DFT results

1. AgMnCrO4 (space group Imma): r²SCAN maximum magnetic moment on an individual atom 2.70 μ_B, μ0M 0.89 T, energy gain of the FM state over the most stable alternative spin configuration 5 meV per magnetic atom
2. Na4IrO4 (space group I4/m): r²SCAN ρ_calc 4.87 g/cc, formation energy with respect to competing phases -36 meV/atom, cohesive energy Ec 3.97 eV/atom
3. Ag3BO3 (space group R32): r2SCAN+rVV10 net magnetic moment μ 0.0 Bohr magnetons per atom
4. Pt2TmB (space group P6222): GGA-PBE bulk modulus B0 167 GPa
5. AgCrK4As3 (space group P21/m): r²SCAN net magnetic moment μ 0.0 Bohr magnetons per atom
6. CrCoAgS3 (space group P3m1): r²SCAN ρ_calc 4.79 g/cc, formation energy with respect to competing phases 51 meV/atom, cohesive energy Ec 3.96 eV/atom
7. AuRbBr6 (space group F-43m): r2SCAN+rVV10 net magnetic moment μ 0.0 Bohr magnetons per atom
8. Au2P5 (space group C2/m): r²SCAN atomic volume 20 Å³ per atom